Calculated properties

Q: What does LAK ΔSCF on r²SCAN geometries give for an O atom (neighbours Ga at 1.87 Å (which has 4 O), In at 2.11 Å (4 O), In at 2.15 Å (5 O); 2.5 Å from the defect) at an O vacancy (charge 0; the missing O was bonded to 3 In; nearest metals In at 1.8 Å, In at 2.3 Å, In at 2.3 Å, In at 3.1 Å and In at 3.6 Å) in non-crystalline In–Ga–Zn oxide with [In]:[Ga]:[Zn] = 10:1:1 (remark: not checked against measurements; a learned potential made the glass; it may ionize in a larger cell)?
A: The O 1s core-level binding energy shift relative to the O average in the defect-free film is 0.35 eV.

Q: What does LAK ΔSCF on r²SCAN geometries give for an O atom (of a hydroxyl; neighbours Zn at 2.02 Å (which has 4 O), Zn at 2.09 Å (5 O), In at 2.17 Å (6 O); H at 0.996 Å; 1.0 Å from the defect) at interstitial H (charge +1; as a hydroxyl; nearest metals Zn at 2.4 Å, In at 2.6 Å, Zn at 2.6 Å, Ga at 2.7 Å and In at 2.8 Å) in non-crystalline In–Ga–Zn oxide with [In]:[Ga]:[Zn] = 2:1:1 (remark: a learned potential made the glass; includes a lasting rearrangement of the glass; without the cell's charged background, about 0.2 eV higher per unit of positive charge)?
A: The O 1s core-level binding energy shift relative to the O average in the defect-free film is 1.13 eV.

Q: What does r²SCAN ΔSCF give for a random atom in low-density amorphous InGaZnO4 (4.75 g/cm³) (defectless) (remark: not checked against measurements; a learned potential made the glass)?
A: The O 1s XPS binding energy shift from the oxygen average of the defect-free film, mean of the 7 sites coordinated to 2 Ga and 1 Zn is 0.35 eV, the O 1s XPS binding energy shift from the oxygen average of the defect-free film, mean of the 9 sites coordinated to 2 In and 1 Ga is -0.20 eV, the mean O 1s core-level binding-energy shift over the 3 sites bonded to 2 In, 1 Ga and 1 Zn (relative to the O mean in the defect-free film) is 0.12 eV, the O 1s XPS binding energy shift from the oxygen average of the defect-free film, mean of the 4 sites coordinated to 2 In and 1 Zn is -0.58 eV, the O 1s XPS binding energy shift from the oxygen average of the defect-free film, mean of the 6 sites coordinated to 1 In and 2 Ga is 0.40 eV and the mean O 1s core-level binding-energy shift over the 14 sites bonded to 1 In, 1 Ga and 1 Zn (relative to the O mean in the defect-free film) is -0.13 eV.

Task: estimate the r²SCAN ΔSCF result for an O atom (neighbours Ga at 1.96 Å (which has 5 O), In at 2.19 Å (6 O), In at 2.19 Å (5 O), In at 2.32 Å (7 O); 3.99 Å from the defect) at an O vacancy holding one H (charge -1; as H on metal; the missing O was bonded to 3 In and 1 Zn; nearest metals Ga at 1.7 Å, In at 1.7 Å, In at 2.5 Å, In at 2.9 Å and Zn at 3.2 Å) in amorphous In-Ga-Zn oxide (In:Ga:Zn = 4:1:1) (remark: not checked against measurements; a learned potential made the glass; metals trap two of the electrons, and in HSE06 such forms are almost never as stable as charge +1; without the cell's charged background, about 0.2 eV higher per unit of positive charge).
Answer: O 1s core-level binding energy shift relative to the O average in the defect-free film -0.44 eV